[r2SCAN+rVV10] amorphous SiO2 with 4.1 OH per nm², band of the O-H stretch of OH bonded to Si (2 modes per cell) at the reacting site before the step O-H* + SiMe2(NMe2)2 → O-SiMe(NMe2)2* + CH4, 1.5 nm² cell (remark: such values missed their lab check in r2SCAN+rVV10; one small patch, and a learned potential made the glass): harmonic wavenumber (intensity-weighted mean) = 3843 cm-1, anharmonic wavenumber (Morse estimate) = 3657 cm-1, harmonic wavenumber with D in place of H = 2799 cm-1
[r2SCAN+rVV10] (0001) surface of β-Si3N4 bearing 6.0 NH2 and 6.0 NH per square nanometer, band of the Si-N stretch of NH2 bonded to Si (mixed with the motion of the slab's own bonds; skeletal bend at Si bonded to four N; 9 modes per cell), in-plane cell area of 1.5 nm² (remark: such values missed their lab check in r2SCAN+rVV10): harmonic wavenumber (intensity-weighted mean) = 827 cm-1, harmonic wavenumber with D in place of H = 785 cm-1